{"formula": "hexagonal ScFeSb", "sg": "P63mc, hexagonal", "case": "FM spin arrangement", "xc": "GGA-PBEsol", "volume [Å^3/atom]": 17.7}
{"formula": "trigonal SiC (carborundum)", "sg": "P3m1, trigonal", "case": "uniaxial strain ε = -2% along [1-100]", "xc": "HSE", "calculated band-gap energy [eV]": 2.40, "measured": "unstrained SiC (4H, P63mc): band gap 3.3 eV (approximate)"}
{"formula": "CaInBr6", "sg": "Fm-3m", "xc": "SCAN+rVV10", "mean density of states in a window of roughly ±0.2 eV centred on E_F [states/eV per atom]": 1.027}
{"formula": "monoclinic BaAu2SiS3Se", "sg": "C2, monoclinic", "case": "C2-ordered, unlike-pair fraction 50%", "xc": "PET-OMat-S (machine-learned potential)", "G_H [GPa]": 9.30, "polycrystalline Young's modulus (Hill) [GPa]": 25.05, "Γ-point frequency of the computational cell's topmost phonon branch [cm⁻¹]": 490.1, "energy relative to the P1 ordering with 50% unlike pairs [meV/atom]": -0.880, "Poisson's ratio (Hill)": 0.346, "longitudinal sound speed in the polycrystalline material [km s⁻¹]": 2.611}
{"formula": "In4BiSe3", "sg": "I4/mmm", "xc": "r²SCAN", "enthalpy of formation [eV per atom]": -0.43}
{"formula": "monoclinic PbSn4O9", "sg": "C2, monoclinic", "xc": "r²SCAN", "enthalpy of formation [eV per atom]": -1.60}
{"formula": "cubic TiMnPtAl", "sg": "F-43m, cubic", "xc": "TASK", "harmonic average of the effective mass of holes over crystal directions [mₑ]": 0.460}
{"formula": "orthorhombic Ta5VPtSb", "sg": "Pmm2, orthorhombic", "xc": "r²SCAN", "density ρ [g/cc]": 15.21, "mean nearest-neighbour distance [angstrom]": 2.626, "lattice parameter a [angstrom]": 5.175, "lattice parameter b [angstrom]": 5.210, "c [angstrom]": 5.150, "Pt-site bond length averaged over the 12 nearest neighbours [angstrom]": 2.887}